First-principles data

r²SCAN gives a neutral Al vacancy (site 2 of 3) in TiRu6Al5 (I4/mmm) (24-atom cell, from the pure elements) a ΔE_f of 4.62 eV.
MS1 gives the neutral Sb vacancy in Zr2Ni4GaSb (P-3m1) (32-atom cell, from the pure elements) (remark: doubtful: it includes the strain energy of another functional's geometry) a ΔE_f of 3.52 eV.
GGA-PBEsol gives the neutral S vacancy (site 2 of 3) in SrYBS4 (P21/m) (28-atom cell, from the pure elements) a ΔE_f of 3.64 eV.
PET-MAD-S 1.6 (machine-learned potential) gives a neutral In vacancy (site 3 of 5) in In5Ga2P5As2 (Imm2) (28-atom cell, from the pure elements) a ΔE_f of 3.52 eV.
PET-MAD-S 1.6 (machine-learned potential) predicts that the neutral Ba vacancy (4-fold site) in Ba8Pt5 (Amm2) (26-atom cell, Pt-rich) has a ΔE_f of 0.46 eV.
r²SCAN gives a neutral Au-on-Sr antisite (14-fold site) in Sr4Au2N (I4/mmm) (35-atom cell, from the pure elements) a ΔE_f of 0.84 eV.
r²SCAN gives the neutral As vacancy in InGa2N2As (P3m1) (24-atom cell, from the pure elements) a ΔE_f of 1.68 eV.
r2SCAN+D3(BJ)-ATM predicts that neutral interstitial O in Ba8RhPt3 (R-3m) (24-atom cell, from the pure elements) has a ΔE_f of -4.23 eV.
r2SCAN+rVV10 gives a neutral Ti-on-Zr antisite in Zr2TiSn2Se10 (C2/m) (30-atom cell, from the pure elements) (remark: doubtful: it includes the strain energy of another functional's geometry) a ΔE_f of 0.84 eV.
GGA-PBEsol predicts that the neutral Ca vacancy in Sr2CaMoN4 (Pmn21) (32-atom cell, from the pure elements) has a ΔE_f of 5.81 eV.
rev-vdW-DF2 predicts that the neutral Ca vacancy in CaCuBi (P31m) (27-atom cell, from the pure elements) (remark: doubtful: it includes the strain energy of another functional's geometry) has a ΔE_f of 1.94 eV.
r2SCAN+rVV10 gives the neutral Si vacancy (site 4 of 6) in Si6GeSn5 (Cm) (36-atom cell, from the pure elements) a ΔE_f of 0.76 eV.
GGA-PBEsol predicts that a neutral As-on-N antisite in Ca2La4As3N2 (I4/mmm) (33-atom cell, from the pure elements) has a ΔE_f of 2.84 eV.
HSE gives the neutral Zr vacancy in Zr2NiAl8 (P4/mmm) (33-atom cell, from the pure elements) (remark: doubtful: it includes the strain energy of another functional's geometry) a ΔE_f of 1.95 eV.
HSE predicts that a neutral O vacancy in GdSnO (P4/nmm) (24-atom cell, from the pure elements) (remark: doubtful: it includes the strain energy of another functional's geometry) has a ΔE_f of 5.59 eV.
BEEF-vdW predicts that a neutral Cu-on-Ir antisite (next to 8 Al, 3 Cu and 3 Ir) in IrNi2CuAl4 (Pmm2) (32-atom cell, from the pure elements) (remark: doubtful: it includes the strain energy of another functional's geometry) has a ΔE_f of 1.38 eV.
MS-B86bl gives the neutral Y vacancy in YScGa2N4 (P2/m) (32-atom cell, from the pure elements) (remark: doubtful: it includes the strain energy of another functional's geometry) a ΔE_f of 7.39 eV.
r²SCAN predicts that the neutral O vacancy (site 1 of 2) in AgBO2 (silver metaborate) (C2/m) (32-atom cell, from the pure elements) has a ΔE_f of 5.04 eV.
GGA-PBEsol gives neutral interstitial B in Hf3Zr3In (P63/m) (28-atom cell, from the pure elements) a ΔE_f of -0.83 eV.
HSE predicts that the neutral Ba vacancy (12-fold site) in Ba3SnO (Imma) (30-atom cell, from the pure elements) (remark: doubtful: it includes the strain energy of another functional's geometry) has a ΔE_f of 2.02 eV.
N12 predicts that a neutral Se vacancy (site 2 of 3) in In4Se3S (P-3m1) (48-atom cell, from the pure elements) (remark: doubtful: it includes the strain energy of another functional's geometry) has a ΔE_f of 2.13 eV.
PET-MAD-S 1.6 (machine-learned potential) gives a neutral Ge vacancy (3-fold site) in Ca3Pt2Rh2Ge4 (Immm) (33-atom cell, from the pure elements) a ΔE_f of 1.83 eV.
r2SCAN+SOC predicts that the neutral Mo vacancy in V2MoSi (Ama2) (32-atom cell, from the pure elements) has a ΔE_f of 3.10 eV.
GGA-PBEsol gives a neutral W vacancy in WAl5 (P-1) (36-atom cell, W-rich) a ΔE_f of 2.49 eV.